Computed values

* Au$_2$Sr$_3$O$_4$ (P4$_2$/nmc, #137): r2SCAN average volume per atom 18.6 Å³ per atom